Calculated properties

third intermediate in the aqueous cleavage of the Si-N bond of Si(NH2)(OH)2-N(SiH3)2 (a cluster model of silicon nitride) by HF, 3 further explicit waters, etchant at 1 mol/L, associative path; at this point: adduct by ωB97M-V/SMD//B3LYP-D4 → Si(central)–N(leaving) Wiberg index 0.32, central Si atomic charge (IAO) 1.84 e, IAO charge q(N) of the leaving atom -1.11 e, new-bond Si–F Wiberg index 0.55
an adlayer of CH3CH(CH3)O on Al-terminated Al3Ti(110), 1.4 nm² cell by RPBE//rev-vdW-DF2 (remark: not checked against measurements; the surface itself rearranges; at best metastable in rev-vdW-DF2; may be far too high, as forms that rebuild the surface were set aside) → adsorbate formation energy, averaged over all adsorbates at 7.1/nm², with respect to CH4(g), H2O(g) and H2(g) 3.50 eV
the reaction Ta(NH3)F4* → TaF4* + NH3* on N-terminated ε-TaN(10-11) by r²SCAN+rVV10//rev-vdW-DF2 (remark: this method puts whole depositions too far uphill) → ΔrE for separately adsorbed species -0.58 eV
clean (110) facet of W, reaction Hf(MeCp)2Me(OMe) → Hf(MeCp)2(OMe)* + Me* (Hf(MeCp)2Me(OMe) = methoxo(methyl)bis(methylcyclopentadienyl)hafnium), 1.13 nm² surface unit cell by optB88-vdW//r²SCAN+rVV10 (remark: r2SCAN+rVV10 missed its lab check on barriers; a lower path may exist; crowded by its periodic images; the saddle may be that of another motion) → TS energy relative to separated reactants -2.41 eV
alpha-quartz O2Si, silicon–oxygen divacancy (VSi–VO), spin-1/2 center with charge -1 and roughly C1 symmetry by DD-PBE0 on HSE06 geometries → total oxygen spin population 0.99 electrons, total silicon spin population 0.01 electrons
solid Zr(C8H13O3)4 (C8H13O3 has SMILES CC([O-])=CC(=O)OC(C)(C)C), molecular crystal, SG I41/a, 2 f.u./primitive cell by rev-vdW-DF2 → mean Zr–O bond distance 2.205 angstrom, shortest non-bonded O...H distance between molecules 2.56 angstrom, shortest non-bonded C...H distance between molecules 2.88 angstrom, closest approach of hydrogen atoms in different molecules 2.31 angstrom
antipolar Pbca ZrO2 with a cation-site Al fraction of 6.25% and O-site vacancy fractions of 1.56% compensating plus 1.56% uncompensated, σ = 0, single SQS configuration, Zr30Al2O62 by GGA-PBEsol (remark: not checked against measurements) → theoretical electronic band gap (counting any defect levels) 1.3 eV
zircon-type HfO4Si, hydrogen interstitial next to the hafnium vacancy (H_i–V_Hf), charge 0, spin 1/2, about C1 symmetry, nucleus: O with 1 Si at 1.70 Å and 1 Hf at 2.40 Å, with the most spin by HSE06 hybrid DFT (remark: this charge is never the stable one) → Np↑ − Np↓ in the atom's PAW sphere 0.701 electrons
CuSn3Zr5 (P6_3/mcm, no. 193), after r2SCAN structural relaxation by r²SCAN + Boltzmann transport with a constant mean free path (remark: not checked against measurements) → three-axis average of the transverse orbital MR at a field-mean free path product of 100 T nm 3.7 %, three-axis average of the transverse orbital MR at a field-mean free path product of 1000 T nm 62 %, orbital LMR at B × MFP = 100 T nm (mean of three axes) 1.8 %, orbital LMR at B × MFP = 1000 T nm (mean of three axes) 26 %
HCOOH* → HCOO* + H* on Cp-precovered Rh(111) (1.9 Cp/nm²), 1.57 nm² surface supercell by harmonic transition-state theory on optB88-vdW//rev-vdW-DF2 (remark: the same calculation in rev-vdW-DF2 missed its lab check on clean surfaces' barriers; an adsorbed state may be short-lived) → log10 k_fwd (s⁻¹) at 200 °C 12.3, log10 k_fwd (s⁻¹) at 300 °C 12.4, log10 k_fwd (s⁻¹) at 400 °C 12.5
aqueous cleavage of the Si-Si bond of SiH(OSiH3)2-SiH3 (a cluster model of silicon's native oxide) by water, associative mechanism, in pure water, 3 extra water molecules treated explicitly by LC-ωPBE-D3(BJ)/SMD//B3LYP-D4 (remark: this method missed its lab check; the change with temperature is unreliable) → decadic logarithm of the Eyring–Polanyi rate per bond in s⁻¹ at 80 °C in neat water -5.2, decadic logarithm of the Eyring–Polanyi rate per bond in s⁻¹ at 160 °C in neat water -3.6
CH2NCH* → CH2N* + CH* on Si-terminated tetragonal MoSi2(112) by rev-vdW-DF2 (remark: not checked against measurements; the surface itself rearranges) → ΔrE for separately adsorbed species -0.59 eV
antipolar orthorhombic (Pbca) Hf0.5Zr0.5O2 with Y on 6.25% of the cation sites and compensating vacancies on 1.56% of the O sites, clamped to the polar phase's (001) plane at 0% biaxial strain, in its own lowest orientation, one quasi-random Hf15Zr15Y2O63 cell by r2SCAN meta-GGA (remark: not checked against measurements) → minimum pseudocubic lattice parameter 5.067 angstrom, intermediate pseudo-cubic cell parameter 5.095 angstrom, long-axis lattice parameter of the pseudocubic cell 5.278 angstrom
InGaZnO4 (amorphous, low density, 4.75 g/cm³), O atom (bonded to 1 In and 3 Ga; to 1 In and 2 Ga without the defect; 2.75 Å from the defect) at an O vacancy holding two H (charge 0; as two H on metals; the missing O was bonded to 2 In, 1 Ga and 1 Zn; nearest metals Zn at 2.0 Å, Ga at 2.4 Å, In at 2.5 Å, In at 2.5 Å and Ga at 3.3 Å) by r2SCAN meta-GGA (remark: not checked against measurements; a learned potential made the glass; with the core hole its sign may differ) → initial-state O 1s core-level binding energy shift relative to the O average in the defect-free film -0.11 eV, initial-state contribution to the O 1s binding energy shift, referenced to the same atom with no defect present -0.18 eV
w-ZnO:Ca with Ca at 8.33% of cation sites, (0001) growth plane, -2% biaxial strain, disorder represented by a single quasi-random Zn44Ca4O48 supercell by r2SCAN meta-GGA (remark: the same calculation in r2SCAN+rVV10 missed its lab check) → ε∞ (E ⊥ c) 4.13, ion-clamped dielectric constant parallel to c 4.28
hydrogen-terminated silicon (100)-(2×1) with one hydrogen atom at each end of every dimer, band of the symmetric C-H stretch of CH3 bonded to Si (3 modes per cell) at the reacting site after the step Si-H* + SiMe3(NMe2) → Si-SiMe3* + HNMe2, 1.2 nm² supercell by rev-vdW-DF2 (remark: the product may have lower forms) → mean bond length ⟨r⟩ of the stretching bonds 1.103 angstrom